Computed values

When a (001) film of CsLiPbSe2 (about 10 Å thick (on the ordered crystal's own axes), with K for the outermost Cs) is calculated with HSE12, the CBM depth below vacuum is 2.3 eV.